Simulation summary

[r²SCAN] NaICl (P1) (remark: doubtful): mean electron mass = 1.46 m_e
[r²SCAN] lutetium indium gallium nitride LuIn3GaN5 (#160): mean electron mass = 0.10 m_e
[OFR2] ZnAlSbTe (#160): mean electron mass = 0.13 m_e
[EV93] Cd4MgSe2Te3 (R3m): mean electron mass = 0.13 m_e